DFT results

Q: What does PBEsol on HSE06 geometries give for C on O's site next to interstitial Li in beta-Ga2O3 (C2/m) (charge 0, spin 1/2, on the O site with 4 Ga at a mean 2.01 Å, about C1 symmetry, nucleus: Ga with 5 O at 1.95 to 2.17 Å and 1 C at 2.05 Å, 2.05 Å from the atom with the most spin) (remark: this charge is never the stable one; the isotropic part lacks core polarization)?
A: The isotropic ⁶⁹Ga hyperfine coupling a is 58.1 MHz and the axial ⁶⁹Ga hyperfine coupling b (A∥ = a + 2b) is 10.1 MHz.